Computed values

We ran r2SCAN meta-GGA on a F(i)-V(Si) pair in 4H-silicon carbide (on the hexagonal site of Si, net spin 1 μB at charge 0 and 2 μB at charge -1) (remark: the spin is unsure; may be a broken-symmetry spin state; such barriers missed their lab check, and real ones can be far lower) and found that its classical capture barrier from the configuration-coordinate curves (electron capture at charge 0) is 0.99 eV, its Marcus capture barrier (electron capture at charge 0) is 0.91 eV, its classical capture barrier from the configuration-coordinate curves (hole capture at charge -1) is 1.55 eV and its Marcus capture barrier (hole capture at charge -1) is 1.54 eV.

We ran r2SCAN meta-GGA on Hf on In's site next to a vacancy of O in bixbyite In2O3 (Ia-3) (on the In site with 6 O neighbours at a mean 2.19 Å, net spin 1 μB at charge +2 and 0 μB at charge +1) (remark: the pair isn't bound at some charges; the host also self-traps holes; such barriers missed their lab check, and real ones can be far lower) and found that its classical capture barrier from the configuration-coordinate curves (hole capture at charge +1) is 0.26 eV.

We ran HISS on a F(i)-Al(Ga) pair in IGZO (P2/m) (with its cations ordered, net spin 3 μB at charge +2 and 2 μB at charge +1) (remark: the same atoms are lower as another defect; such barriers missed their lab check, and real ones can be far lower) and found that its classical capture barrier from the configuration-coordinate curves (hole capture at charge +1) is 0.13 eV.

When a Mg(Si)-Hf(Si) pair in beta-silicon nitride (net spin 0 μB at charge 0 and 1 μB at charge -1) is calculated with r2SCAN meta-GGA (remark: one vibration describes it poorly; from an extrapolated curve; such barriers missed their lab check, and real ones can be far lower), the classical capture barrier from the configuration-coordinate curves (hole capture at charge -1) is 0.51 eV.

We ran HSE06 hybrid DFT on a V(Ga)-N(O) pair in β-gallium oxide (C2/m) (on the Ga site with 4 O neighbours at a mean 1.84 Å and the O site with 3 Ga neighbours at a mean 1.87 Å, net spin 1 μB at charge -1 and 0 μB at charge -2, in a metastable form at charge -2) (remark: one charge is never the lowest (negative U); the host also self-traps holes; such barriers missed their lab check, and real ones can be far lower) and found that its classical capture barrier from the configuration-coordinate curves (hole capture at charge -2) is 1.72 eV and its Marcus capture barrier (hole capture at charge -2) is 0.73 eV.

We ran r2SCAN meta-GGA on a Li(i)-N(O) pair in low quartz (silica) (net spin 1 μB at charge +1 and 0 μB at charge 0) (remark: from an extrapolated curve; such barriers missed their lab check, and real ones can be far lower) and found that its classical capture barrier from the configuration-coordinate curves (hole capture at charge 0) is 0.03 eV.

When the Mo(Ti) defect in rutile titanium dioxide (net spin 1 μB at charge +1 and 2 μB at charge 0) is calculated with HISS (remark: depends on the cell's size; the host also self-traps holes; such barriers missed their lab check, and real ones can be far lower), the classical capture barrier from the configuration-coordinate curves (hole capture at charge 0) is 1.25 eV and the Marcus capture barrier (hole capture at charge 0) is 0.75 eV.

We ran HSE06 hybrid DFT on the C(O) defect in monoclinic zirconia (on the O site with 3 Zr neighbours at a mean 2.09 Å, net spin 1 μB at charge +5 and 0 μB at charge +4, in a metastable form at charge +4) (remark: it has rearranged away from the named sites; one charge is never the lowest (negative U); the host also self-traps holes; such barriers missed their lab check, and real ones can be far lower) and found that its classical capture barrier from the configuration-coordinate curves (hole capture at charge +4) is 0.16 eV and its Marcus capture barrier (hole capture at charge +4) is 0.13 eV.

When a V(Zr)-V(O) pair in ordered Hf0.5Zr0.5O2 (Pc) (on the O site with 1 Hf + 2 Zr neighbours at a mean 2.11 Å, net spin 1 μB at charge +1 and 0 μB at charge 0, in a metastable form at charge +1) is calculated with HISS (remark: the host also self-traps holes; from an extrapolated curve; such barriers missed their lab check, and real ones can be far lower), the classical capture barrier from the configuration-coordinate curves (hole capture at charge 0) is 0.00 eV.

We ran DD-r2SCAN on a S(Si)-Ge(Si) pair in diamond cubic silicon (net spin 0 μB at charge +2 and 1 μB at charge +1) (remark: such barriers missed their lab check, and real ones can be far lower) and found that its classical capture barrier from the configuration-coordinate curves (hole capture at charge +1) is 0.16 eV and its Marcus capture barrier (hole capture at charge +1) is 0.17 eV.

When the Ti(Ga) defect in cubic gallium phosphide (net spin 0 μB at charge +1 and 1 μB at charge 0) is calculated with DD-r2SCAN (remark: such barriers missed their lab check, and real ones can be far lower), the classical capture barrier from the configuration-coordinate curves (hole capture at charge 0) is 0.52 eV and the Marcus capture barrier (hole capture at charge 0) is 0.48 eV.

We ran DD-r2SCAN on the Si(Al) defect in sapphire (alumina) (net spin 0 μB at charge -1 and 1 μB at charge -2) (remark: it has rearranged away from the named sites; such barriers missed their lab check, and real ones can be far lower) and found that its classical capture barrier from the configuration-coordinate curves (electron capture at charge -1) is 0.26 eV.

When the Rh(Sn) defect in rutile tin dioxide (P4_2/mnm) (net spin 2 μB at charge +1 and 1 μB at charge 0) is calculated with HSE06 hybrid DFT (remark: such barriers missed their lab check, and real ones can be far lower), the classical capture barrier from the configuration-coordinate curves (electron capture at charge +1) is 0.62 eV, the Marcus capture barrier (electron capture at charge +1) is 0.65 eV, the classical capture barrier from the configuration-coordinate curves (hole capture at charge 0) is 0.04 eV and the Marcus capture barrier (hole capture at charge 0) is 0.03 eV.

We ran HSE06 hybrid DFT on C on La's site in hexagonal La2O3 (P-3m1) (net spin 0 μB at charge +1 and 1 μB at charge 0) (remark: one charge is never the lowest (negative U); from an extrapolated curve; such barriers missed their lab check, and real ones can be far lower) and found that its classical capture barrier from the configuration-coordinate curves (electron capture at charge +1) is 0.08 eV and its Marcus capture barrier (electron capture at charge +1) is 0.08 eV.

When S on O's site next to a vacancy of O in monoclinic HfO2 (P21/c) (on the O site with 3 Hf neighbours at a mean 2.08 Å and the O site with 3 Hf neighbours at a mean 2.08 Å, net spin 1 μB at charge +3 and 0 μB at charge +2, in a metastable form at charge +2) is calculated with HSE06 hybrid DFT (remark: it has rearranged away from the named sites; one charge is never the lowest (negative U); the host also self-traps holes; such barriers missed their lab check, and real ones can be far lower), the classical capture barrier from the configuration-coordinate curves (hole capture at charge +2) is 0.00 eV and the Marcus capture barrier (hole capture at charge +2) is 0.00 eV.

When a V(Ge)-As(Ge) pair in diamond-cubic germanium (net spin 1 μB at charge 0 and 0 μB at charge -1) is calculated with HSE06 hybrid DFT (remark: the spin is unsure; depends on the cell's size; from an extrapolated curve; such barriers missed their lab check, and real ones can be far lower), the classical capture barrier from the configuration-coordinate curves (hole capture at charge -1) is 0.06 eV.

We ran r2SCAN meta-GGA on a F(i)-P(N) pair in hexagonal gallium nitride (net spin 0 μB at charge +3 and 1 μB at charge +2, in a metastable form at charge +2) (remark: it has rearranged away from the named sites; one charge is never the lowest (negative U); such barriers missed their lab check, and real ones can be far lower) and found that its classical capture barrier from the configuration-coordinate curves (hole capture at charge +2) is 0.14 eV.

We ran HSE06 hybrid DFT on the Au(Ga) defect in zinc-blende gallium arsenide (net spin 1 μB at charge -1 and 0 μB at charge -2) (remark: from an extrapolated curve; such barriers missed their lab check, and real ones can be far lower) and found that its classical capture barrier from the configuration-coordinate curves (hole capture at charge -2) is 0.86 eV.

We ran DD-r2SCAN on Co on Mg's site in MgO (Fm-3m) (net spin 0 μB at charge +1 and 1 μB at charge 0, in a metastable form at charge 0) (remark: the spin is unsure; a lower electronic state was found; a real capture probably passes through an excited state; from an extrapolated curve; such barriers missed their lab check, and real ones can be far lower) and found that its classical capture barrier from the configuration-coordinate curves (electron capture at charge +1) is 1.87 eV.